Simulation summary

| Formula | Symmetry | Functional | Remark | ΔE<sub>f</sub> [eV per atom] | measured |
|---|---|---|---|---|---|
| orthorhombic TaIr<sub>2</sub>RuO<sub>8</sub> | Cmm2 | GGA-PBEsol | - | -1.45 | - |
| orthorhombic Ru<sub>4</sub>Nb<sub>2</sub>TaTi | Amm2 | r2SCAN meta-GGA | - | -0.43 | - |
| monoclinic TaHf<sub>2</sub>CN<sub>2</sub> | Pm | GGA-PBE | doubtful: it includes the strain energy of another functional's geometry | -1.32 | - |
| orthorhombic CuCoSi<sub>2</sub> | Pmc2<sub>1</sub> | r2SCAN meta-GGA | doubtful: it includes the strain energy of another functional's geometry | -0.16 | - |
| hexagonal sodium telluride | P6<sub>3</sub>/mmc | GGA-PBE | - | -0.86 | Na2Te (Fm-3m): formation enthalpy = -84 kcal/mol (298 K) |
| tetragonal copper iron selenide | P-42m | r2SCAN meta-GGA | not the ground state; doubtful: it includes the strain energy of another functional's geometry | -0.19 | - |
| rhombohedral Co<sub>3</sub>ZrB<sub>2</sub> | R-3m | GGA-PBE | - | -0.58 | - |
| tetragonal ZrHfSr<sub>2</sub>O<sub>6</sub> | P4/mmm | vdW-DF-cx | doubtful: it includes the strain energy of another functional's geometry | -3.68 | - |
| trigonal Sn<sub>2</sub>MoS<sub>3</sub>Se<sub>3</sub> | P3m1 | PET-OMAD-S (machine-learned potential) | doubtful: it includes the strain energy of another functional's geometry | -0.37 | - |
| Ta3Ti2C5 | C2/m | PET-OMat-S (machine-learned potential) | - | -0.80 | - |
| orthorhombic ReMo<sub>3</sub>S<sub>8</sub> | Imm2 | PBE+D3(BJ) | - | -0.86 | - |
| orthorhombic ordered Al<sub>0.4</sub>Sc<sub>0.6</sub>N | Immm | GGA-PBE | doubtful: it includes the strain energy of another functional's geometry | -1.63 | - |
| monoclinic NbMoVO<sub>6</sub> | Cm | GGA-PBE | - | -2.23 | - |
| cubic SnNiCo<sub>2</sub> | F-43m | MACE-MPA-0 (machine-learned potential) | - | 0.07 | - |
| rhombohedral GaB<sub>6</sub>P<sub>7</sub> | R3m | r2SCAN meta-GGA | - | -0.36 | - |
| orthorhombic CdSn<sub>5</sub>O<sub>6</sub> | Pmm2 | PBE+D3(BJ) | - | -1.26 | - |
| Mg2CaHgO4 | R3m | PBE+D3(BJ) | - | -2.14 | - |
| monoclinic hafnium diselenide | P2<sub>1</sub>/c | PBE+D3(BJ) | - | -1.22 | - |
| PbC | P-6m2 | r2SCAN meta-GGA | doubtful: it includes the strain energy of another functional's geometry | 1.94 | - |
| monoclinic ordered Si<sub>0.5</sub>Ge<sub>2.5</sub>P<sub>4</sub> | Pm | AM05 | - | 0.21 | - |
| orthorhombic InB<sub>7</sub>N<sub>4</sub>P<sub>4</sub> | Pmm2 | DFT-LDA | doubtful: it includes the strain energy of another functional's geometry | -0.40 | - |
| orthorhombic AlGa<sub>2</sub>In<sub>2</sub>P<sub>5</sub> | C222 | MS2 | doubtful: it includes the strain energy of another functional's geometry | -0.38 | - |
| monoclinic Li<sub>5</sub>In<sub>3</sub>O<sub>4</sub> | C2/m | GGA-PBE | - | -1.18 | - |
| Li2HfVO4 | P4/mmm | LAK | doubtful: it includes the strain energy of another functional's geometry | -2.80 | - |